amorphous InGaZnO4 (cooled at 3 K/ps), In atom (neighbours O at 2.05, 2.08, 2.16, 2.19 and 2.29 Å; nearest metal In at 3.14 Å; 4.93 Å from the defect) at an O vacancy (charge +1; the missing O was bonded to 1 In, 1 Ga and 2 Zn; nearest metals Ga at 1.8 Å, Zn at 1.9 Å, In at 2.5 Å, Zn at 2.8 Å and Ga at 3.6 Å)
functional: HSE06 on r2SCAN geometries
remark: a learned potential made the glass; it may ionize in a larger cell; this form is never the stable one in HSE06
net s spin on the atom (in its PAW sphere): 0.006 electrons
net p spin on the atom (in its PAW sphere): 0.003 electrons
net d spin on the atom (in its PAW sphere): 0.000 electrons